First-principles data

Task: estimate the PET-OMAD-S (machine-learned potential) result for Ga2MoHf2 (P4/mbm, no. 127) (remark: without LO-TO splitting).
Answer: highest zone-center phonon 280 cm⁻¹